First-principles data

Pt2Zn4GaAl [P-6m2] by r2SCAN -> E_f -0.52 eV per atom
Al₂Cu₂PtRhTi₂ [P-4m2] by r2SCAN -> E_f -0.72 eV per atom